First-principles data

| Compound | System | Theory | Intrinsic atomic orbital (IAO) charge on the Mo center [e] | IAO atomic charge on the departing O atom [e] |
|---|---|---|---|---|
| third transition state in the aqueous cleavage of the Mo-O bond of MoO2(OH)-OMoO2OH (a cluster model of MoO3) by two HF | 3 further explicit waters, etchant at 1 mol/L, its parts already together, a path on which the metal first binds the new group; at this point: Mo-O breaks | ωB97M-V/SMD//B3LYP-D4 | 2.00 | -0.61 |